Simulation summary

compound & case & functional & remark & result \\
\hline
α-quartz SiO$_2$(10$\bar{1}$0) with 7.6 vicinal silanols per nm² & etch step (*O)3SiF + H2O(g) → (*O)2SiF(OH) + *OH (H2O breaking the Si-O back bond), 1.31 nm² surface cell & r2SCAN+rVV10 & not checked against measurements & initial-state adsorption energy E$_{ad}$ (negative for binding) -0.85 eV; energy of reaction (infinitely separated reactants to product) -0.34 eV; E(product) − E(separated reactants) at the best site found -0.49 eV \\
amorphous In-Ga-Zn oxide (In:Ga:Zn = 2:3:1) & Ga atom (bonded to 5 O; 3.90 Å from the defect) at interstitial H (charge -1; as H on metal; nearest metals Ga at 1.6 Å, Ga at 2.3 Å, Ga at 2.5 Å, Ga at 2.7 Å and Ga at 3.0 Å) & r2SCAN & such values missed their lab check; a learned potential made the glass; usually not the lowest form at this charge & ⁷¹Ga quadrupolar coupling constant C_Q -11.2 MHz; electric-field-gradient (EFG) asymmetry η 0.70 \\
one Sn adatom at the A step of Hf(0001), the step with a square microfacet & - & transition-state theory on RPBE with PBEsol's prefactor & the same calculation in r2SCAN+rVV10 missed its lab check on barriers; the slab's magnetism may be an artefact & hopping rate per path along the step edge, at its foot, at 25 °C 7.3e+06 s⁻¹; hopping rate per path along the step edge, at its foot, at 100 °C 9e+07 s⁻¹; hopping rate per path along the step edge, at its foot, at 250 °C 1.6e+09 s⁻¹; hopping rate per path along the step edge, at its foot, at 400 °C 7.7e+09 s⁻¹ \\
gallium zinc oxide (amorphous, 5 Ga per 1 Zn) & O atom (bonded to 2 Ga and 1 Zn; 2.67 Å from the defect) at an O vacancy holding one H (charge +1; as H on metal; the missing O was bonded to 3 Ga; nearest metals Ga at 1.6 Å, Ga at 1.9 Å, Ga at 2.3 Å, Ga at 3.2 Å and Ga at 3.6 Å) & LAK on r2SCAN geometries & such values missed their lab check; a learned potential made the glass; includes a lasting rearrangement of the glass & ¹⁷O quadrupole coupling C_Q (eQV_zz/h) 4.98 MHz \\